Computed values

Within r²SCAN+rVV10, the etch step (*O)SiF2(CH3) + H2O(g) → *OH + SiF2(CH3)(OH)(g) (H2O breaking the last Si-O back bond) on α-cristobalite SiO2(101) with 4.9 single silanols per nm² (1.63 nm² cell) (remark: charges from the smooth valence density) is found to have a net Bader charge on the Si atom involved in the reaction at the transition state of 3.13 e and a net Bader charge on the H atom involved in the reaction at the transition state of 0.66 e.